formula	symmetry	case	method	wavenumber of the lowest-lying optical phonon at the Brillouin zone centre (negative if imaginary) [cm^-1]
ordered Ta0.5Nb0.5C	P-6	-	DFT-PBEsol	99.14
alpha-aluminium hydride	-	-	DFT-r2SCAN	332.2
Sc6SnB2Sb	P4/mmm	-	PET-OMAD-S (machine-learned potential)	91.04
hcp Al	P63/mmc	-0.5% biaxial strain in the (0001) plane	DFT-PBEsol	138.3